Computed values

formula  symmetry  case  theory  remark  result  observed
Ca2Sr2Si3GeN4  Pm, No. 6  -  LDA  -  density of states within about 0.4 eV of the Fermi level 0.196 states/eV per atom  -
InSrBa2  P1, No. 1  calcium incorporated on the barium sublattice (11-fold site), 1 out of 16  PET-MAD-S 1.6 (machine-learned potential)  -  substitution energy 0.15 eV  -
TaTiSb(100) surface  I4/mmm, No. 139  6.0 Å thick film  HSE06  -  work function 4.22 eV  -
Ag4YMg6  P-6m2, No. 187  -  LDA  -  density of states within about 0.4 eV of the Fermi level 0.438 states/eV per atom  -
ordered Hf0.125Zr0.875Si  Cm, No. 8  -  MS-PBEl  doubtful: it includes the strain energy of another functional's geometry  energy of formation -0.89 eV/atom  -
Mo4W5Nb(101) surface  P4/mmm, No. 123  12.4 Å thick film  MACE-MPA-0 (machine-learned potential)  -  surface energy 3.52 J/m2  -
La2NSeF  C2/m, No. 12  -  HSE06  -  theoretical band gap 3.02 eV  -
ZrO2  -  slab model of the (110) surface, approx. thickness 7 Å, Se instead of the outermost O  mBEEF  -  electron affinity 4.78 eV  -
beta-Co2As2O7(110) surface  C2/m, No. 12  9.9 Å thick film  HLE16  -  work function 7.96 eV  -
Li8Te3S  Pm-3m  -  r2SCAN  -  hole mass (harmonic mean over directions) 0.526 m_e  -
InGa3Al4As8  C2  -  HSE06  -  theoretical widest gap near the Fermi level 1.663 eV; theoretical gap between filled and empty levels 1.663 eV  -
Cu2AgCa2(010) surface  C2/c, No. 15  11.1 Å thick film  r2SCAN  -  work function 3.10 eV  -
Y2H2ClI3  P3m1, No. 156  selenium incorporated on the chlorine sublattice, 1 out of 4  LDA  doubtful: the moment doesn't fit the electron count, so bands are partly filled on this k-mesh  net spin moment of the cell 0.552 μB; largest spin moment on one atom 0.104 μB  -
Ti3C2As  P63/mmc, No. 194  fluorine incorporated on the carbon sublattice, 1 out of 16  r2SCAN+D3(BJ)  -  density of states within about 0.4 eV of the Fermi level 0.403 states/eV per atom  -
Al(001) surface  P4132, No. 213  6.9 Å thick film  mBEEF  -  work function 4.29 eV  Al (fcc, Fm-3m): work function = 4.41 eV ((001) face)
SnCuBaSb  Cmcm, No. 63  -  r2SCAN+rVV10  doubtful: it includes the strain energy of another functional's geometry  energy of formation -0.60 eV/atom  -
InAg2ScO4(10-10) surface  P-3m1, No. 164  11.2 Å thick film  r2SCAN  -  electron affinity 4.42 eV  -
AlGa3In4Sb8  Cm, No. 8  tin incorporated on the gallium sublattice (site 2 of 3), 1 out of 6  MACE-MPA-0 (machine-learned potential)  -  substitution energy 0.52 eV  -
TiW6  R-3  -  MS-PBEl  -  density of states within about 0.2 eV of the Fermi level 0.500 states/eV per atom  -
InGaAlN2P  C2  -  HSE06  doubtful: it includes the strain energy of another functional's geometry  energy of formation -0.37 eV/atom  -
Al3AgNiPt(11-20) surface  P3m1, No. 156  8.6 Å thick film  LDA  doubtful: it includes the strain energy of another functional's geometry  surface energy 1.49 J/m2  -
Ni2Hf2Mg(100) surface  P4/mbm, No. 127  14.4 Å thick film  r2SCAN  -  density of states within about 0.2 eV of the Fermi level 0.723 states/eV per atom  -
MoHfGe  P31m, No. 157  neutral antisite hafnium on the molybdenum sublattice, relative to the pure elements, supercell of 27 atoms  BEEF-vdW  doubtful: it includes the strain energy of another functional's geometry  defect formation energy -0.02 eV  -
NiNb(110) surface  P4/mmm, No. 123  7.6 Å thick film  r2SCAN  -  theoretical band gap 0.00 eV  -
ScY2Ge2(100) surface  P4/mbm, No. 127  7.3 Å thick film  PBEsol  -  work function 3.15 eV  -
NpO2F2  R-3m, No. 166  2D slab, 3L  rVV10  doubtful: the gap is so narrow that the bands may be inverted  mean electron mass 6.80 m_e  -
HgAsP  -  slab model of the (11-20) surface, thickness: approx. 9 Å, indexing: ordered cell  PBEsol  -  electron affinity 4.47 eV  -
NbLa3O7  Cmcm, No. 63  bismuth incorporated on the niobium sublattice, 1 out of 4  r2SCAN+D3(BJ)  doubtful: it includes the strain energy of another functional's geometry  substitution energy 7.16 eV  -
GaIn3TeSeS2  Pm, No. 6  -  PET-OMAD-S+D3(BJ) (machine-learned potential)  doubtful: it relaxed to a cell whose proportions differ from the given one's by over 8%  volume 23.0 Å³/atom  -
Ta4Co2PdSe12  -  neutral antisite tantalum on the cobalt sublattice in a sheet, relative to the pure elements, supercell of 38 atoms  PBEsol  doubtful  defect formation energy 0.36 eV  -
ordered GaTe0.5Se0.5  -  neutral tellurium monovacancy in a sheet, 32-atom simulation cell  vdW-DF3-opt2  -  theoretical widest gap near the Fermi level 1.002 eV; theoretical gap between filled and empty levels 1.002 eV  -
GeSiC(110) surface  I41md, No. 109  4.7 Å thick film  r2SCAN  -  mean distance to the nearest neighbour 1.825 Å; distance between the film's outermost nuclei 2.897 Å; shortest distance between two atoms 1.779 Å  -